Calculated properties

crystal	space group	theory	density of states at the Fermi level [per eV per atom]
CaRuIn$_{4}$	Pmma, #51	r²SCAN	0.58
FeNiPt$_{4}$	Cmmm, #65	r²SCAN	0.53
La3Mg7Ga4	C2/m	r²SCAN	0.41
TiRhIn	P4/mmm, #123	r²SCAN	0.33
Fe$_{3}$Ni$_{6}$Ge	P2$_{1}$/m, #11	r²SCAN	0.62
VCr$_{14}$Mn	Cmmm, #65	r²SCAN	0.17
Rb$_{2}$Cu$_{2}$VTe$_{4}$	C222, #21	r²SCAN+rVV10	0.28
Sc$_{2}$MoGa$_{5}$	I4mm, #107	r²SCAN	0.43
Sc$_{2}$HfSb$_{3}$	I4/mmm, #139	r²SCAN+rVV10	0.33
Ag$_{5}$InSn	P4/mmm, #123	r²SCAN	0.34
LaMg$_{2}$In$_{2}$	P4/nmm, #129	r²SCAN	0.36
NiPt$_{5}$	P4/mmm, #123	r²SCAN	1.05
Er$_{3}$Ag$_{3}$Ga$_{8}$	Immm, #71	r²SCAN	0.19
CaAl$_{11}$	I4$_{1}$/amd, #141	r²SCAN	0.46
Ra$_{3}$PI$_{2}$	C2/m, #12	r²SCAN+rVV10	0.46
FrPd2Cl8	P2/m	r²SCAN+rVV10	0.10
CuSbTe$_{3}$	P2$_{1}$/m, #11	r²SCAN+rVV10	0.36
PdAu$_{6}$In	Amm2, #38	r²SCAN	0.33
Sc$_{6}$C$_{2}$O	C2/m, #12	r²SCAN	0.55
Pd$_{4}$AlSi	Pnma, #62	r²SCAN	0.29
La2CuGa3Al4	P-4m2	r²SCAN	0.23
Na2Cd2F7	Cmmm	r²SCAN	0.67
Rh2MnSi	P4/mmm	r²SCAN	0.34
Ti$_{2}$Co$_{2}$Ga	Immm, #71	r²SCAN	0.58
SrMnPdAs$_{2}$	I-4m2, #119	r²SCAN	0.39
Ti$_{2}$Ni$_{2}$In	P4/mbm, #127	r²SCAN	0.53
TiP-type HfAs	-	r²SCAN	0.29
CeNi$_{2}$Zn	P6$_{3}$/mmc, #194	r²SCAN	1.07
NbAuAl	P-6m2, #187	r²SCAN	0.64
ZrTaIr$_{6}$	P4/mmm, #123	r²SCAN	0.44
Sc$_{2}$Ni$_{3}$Ga$_{5}$	Cmc2$_{1}$, #36	r²SCAN	0.40
Sc$_{2}$MnPd$_{5}$	Pbam, #55	r²SCAN	0.37